Simulation summary

According to DFT-LDA, NiIrZr₂ [Amm2, #38] has a density of states N(E) averaged over approximately E_F ± 0.2 eV of 0.785 states/eV per atom and a ⟨v_F⟩ of 3.349 10⁵ m/s.

According to DFT-LDA, Zn₆AgZr [P4/mmm, #123] has a density of states N(E) averaged over approximately E_F ± 0.2 eV of 0.293 states/eV per atom.

According to DFT-LDA, Sn₃Ag₂ [P6₃/mmc, #194] has a density of states N(E) averaged over approximately E_F ± 0.2 eV of 0.440 states/eV per atom.

At the BEEF-vdW level, Ni₄Pd₄Fe [I4/mmm, #139] ((110)-plane biaxial strain: +1.5%) shows a density of states N(E) averaged over approximately E_F ± 0.2 eV of 1.037 states/eV per atom, a spin polarization P close to the Fermi level of -72.06 % and a largest on-site spin moment of 3.154 Bohr magnetons.

According to HSE03, Sr2TaO4 [I4/mmm] has a density of states N(E) averaged over approximately E_F ± 0.2 eV of 0.298 states/eV per atom.

According to AM05, Pb2SiC [R3m] has a density of states N(E) averaged over approximately E_F ± 0.2 eV of 0.312 states/eV per atom.

According to GGA-PBEsol, TaMo8 [I4/mmm] (remark: doubtful: the k-mesh, or the interpolation on it, may be too coarse) has a density of states N(E) averaged over approximately E_F ± 0.2 eV of 0.555 states/eV per atom.

According to GGA-PBEsol, Ag₂Co₄TaTi [P4̄m2, #115] has a density of states N(E) averaged over approximately E_F ± 0.2 eV of 0.615 states/eV per atom, a spin polarization P close to the Fermi level of -60.93 % and a largest on-site spin moment of 0.325 Bohr magnetons.

According to HSE03+SOC, PtNiW₂ [Pmm2, #25] (under 2 GPa pressure) has a density of states N(E) averaged over approximately E_F ± 0.2 eV of 0.520 states/eV per atom and a ⟨v_F⟩ of 4.516 10⁵ m/s.

At the vdW-DF2 level, Mo5Ru3Ni2 [Cm] (at 10 GPa) shows a density of states N(E) averaged over approximately E_F ± 0.2 eV of 0.921 states/eV per atom.

At the GGA-PBEsol level, Sm₃LaN₄ [Pm3̄m, #221] (-3.6% strain applied along the [110] axis) (remark: doubtful: the average over energy may be far from the value at the Fermi level itself, and can even change the other way) shows a density of states N(E) averaged over approximately E_F ± 0.2 eV of 2.460 states/eV per atom.

At the r2SCAN-L level, niobium(IV) selenide (NbSe₂) [R3m, #160] shows a density of states N(E) averaged over approximately E_F ± 0.2 eV of 0.749 states/eV per atom.

According to LAK, Pt2Pd2GeSi3 [Pm] has a density of states N(E) averaged over approximately E_F ± 0.2 eV of 0.264 states/eV per atom.

At the r²SCAN level, In₂AlPdRh₂Zr₃ [Amm2, #38] ((001)-plane biaxial strain: -1%) shows a density of states N(E) averaged over approximately E_F ± 0.2 eV of 0.479 states/eV per atom, a strain energy of 2.411 meV per atom and an avg. in-plane stress (+ = tension) of -2.066 GPa.

According to DFT-LDA, PdIrLaSb₂ [P4/nmm, #129] (lattice parameters set to LaCoPdSb₂ values) has a density of states N(E) averaged over approximately E_F ± 0.2 eV of 0.396 states/eV per atom.

According to r²SCAN, AlCu₂Ti [Fm3̄m, #225] ((111) in-plane biaxial strain of +2.4%, no out-of-plane cell relaxation) has a density of states N(E) averaged over approximately E_F ± 0.2 eV of 0.420 states/eV per atom, a ⟨v_F⟩ of 5.105 10⁵ m/s, a strain energy of 16.07 meV per atom and an avg. in-plane stress (+ = tension) of 7.844 GPa.

At the HSE level, Ti2Cu4Ni2B [I4/mmm] (on the lattice of Ti2Rh4Ni2B) shows a density of states N(E) averaged over approximately E_F ± 0.2 eV of 0.446 states/eV per atom, a spin polarization P close to the Fermi level of 35.80 % and a largest on-site spin moment of 1.285 Bohr magnetons.

At the DFT-LDA level, BiY₂O₂ [I4/mmm, #139] (under 7.5 GPa pressure) shows a density of states N(E) averaged over approximately E_F ± 0.2 eV of 0.115 states/eV per atom.

At the optPBE-vdW level, CaZnSi [P63/mmc] (-1.5% biaxial strain in the (0001) plane) shows a density of states N(E) averaged over approximately E_F ± 0.2 eV of 0.260 states/eV per atom, a strain energy of 5.056 meV per atom and an avg. in-plane stress (+ = tension) of -2.327 GPa.

According to WC, Ru₂Mo [C2/m, #12] (+2% strain applied along the [100] axis) has a density of states N(E) averaged over approximately E_F ± 0.2 eV of 0.847 states/eV per atom.

At the DFT-LDA level, Zr2V2B3 [C2/m] (on the lattice of Zr2V2C3) shows a density of states N(E) averaged over approximately E_F ± 0.2 eV of 0.820 states/eV per atom.

According to DFT-LDA, ZrSn₂S₃Te₃ [P3m1, #156] (+1.6% strain applied along the [112̄0] axis) has a density of states N(E) averaged over approximately E_F ± 0.2 eV of 0.254 states/eV per atom.

At the GGA-PBEsol level, Nb₂Ti₃C₄ [C2/m, #12] ((010)-plane biaxial strain: -1.2%) shows a density of states N(E) averaged over approximately E_F ± 0.2 eV of 0.349 states/eV per atom, a strain energy of 6.180 meV per atom and an avg. in-plane stress (+ = tension) of -6.617 GPa.

According to HSE, Nb [Cccm] has a density of states N(E) averaged over approximately E_F ± 0.2 eV of 0.718 states/eV per atom.